Simulation summary

[DFT-PBEsol] In2GaBSb4 (Pm): density of states within about 0.4 eV of the Fermi level = 0.165 states/eV per atom, energy of mixing from InBSb2 and InGaSb2 in the P3m1 structure = 1.382 meV/atom
[DFT-PBEsol] Sn4Si2Ge5N (P1), middle pair (remark: doubtful: it relaxed to a cell whose proportions differ from the given one's by over 8%): density of states within about 0.4 eV of the Fermi level = 0.250 states/eV per atom, interaction energy of the pair (negative for attraction) = -1.423 eV
[hybrid DFT (HSE06)] ThSi2-type YSi2, lanthanum replacing yttrium (La_Y), site fraction 1/10: density of states within about 0.4 eV of the Fermi level = 0.376 states/eV per atom
[rVV10] RhNi4CuAl6 (Amm2), neutral copper antisite on the nickel site (Cu_Ni) (site 2 of 4), 24-atom supercell: density of states within about 0.4 eV of the Fermi level = 0.372 states/eV per atom
[DFT-PBEsol] Co2VSi2 (I4/mmm): density of states within about 0.4 eV of the Fermi level = 0.855 states/eV per atom
[LAK] A15 Mo3Ge (Pm-3n): density of states within about 0.4 eV of the Fermi level = 0.469 states/eV per atom
[DFT (r2SCAN)] CoNiB (Fdd2): density of states within about 0.4 eV of the Fermi level = 0.792 states/eV per atom
[hybrid DFT (HSE06)] Ti5Se4 (I4/m), scandium replacing titanium (Sc_Ti) (7-fold site), site fraction 1/15: density of states within about 0.4 eV of the Fermi level = 0.558 states/eV per atom
[BEEF-vdW] La2Cu3MnGe4 (P-4m2), neutral manganese antisite on the germanium site (Mn_Ge) (site 1 of 3), 30-atom supercell: density of states within about 0.4 eV of the Fermi level = 0.464 states/eV per atom, spin polarisation near the Fermi level = -7.45 %, net spin moment of the cell = 15.93 μB, largest spin moment on one atom = 3.770 μB
[r2SCAN+SOC] Ga5Al3N5P3 (P3m1): density of states within about 0.4 eV of the Fermi level = 0.049 states/eV per atom
[r2SCAN+SOC] Sr2Au4InGa3 (P-4m2), neutral Ga vacancy (4-fold site), 30-atom cell: density of states within about 0.4 eV of the Fermi level = 0.437 states/eV per atom
[DFT-PBEsol] UNi2As2 (Cmme), zinc replacing nickel (Zn_Ni) (5-fold site), site fraction 1/12: density of states within about 0.4 eV of the Fermi level = 1.459 states/eV per atom, spin polarisation near the Fermi level = 68.63 %, net spin moment of the cell = 13.3 μB, largest spin moment on one atom = 2.154 μB
[DFT (LDA)] V2MoSi (Ama2): density of states within about 0.4 eV of the Fermi level = 0.846 states/eV per atom
[DFT (r2SCAN)] MgVGaO4 (Imma), nickel replacing vanadium (Ni_V), site fraction 1/4 (remark: doubtful: the cells may differ in a second way, such as a distortion that only some of them made, so their differences needn't come from the stated change): density of states within about 0.4 eV of the Fermi level = 0.143 states/eV per atom
[HSE12] Y2FeC2 (C2/m), neutral yttrium vacancy (V_Y) (5-fold site), 30-atom supercell: density of states within about 0.4 eV of the Fermi level = 0.186 states/eV per atom, spin polarisation near the Fermi level = 17.37 %, net spin moment of the cell = 12.99 μB, largest spin moment on one atom = 2.667 μB
[hybrid DFT (HSE06)] CaZn11 (I4_1/amd): density of states within about 0.4 eV of the Fermi level = 0.164 states/eV per atom